| Compound | Space group | Case | Theory | Remark | Highest zone-center phonon [cm⁻¹] |
|---|---|---|---|---|---|
| chalcopyrite CdGeP2 | I-42d | -3% biaxial strain in the (110) plane, other dimensions held | r²SCAN | without LO-TO splitting | 417 |
| IrSbTe | No. 198 | - | PET-OMAD-S (machine-learned potential) | without LO-TO splitting | 199 |